Calculated properties

crystal	space group	method	conduction-band effective mass [m_0]
Cs2PdIrO6	P-3m1	r2SCAN	13.00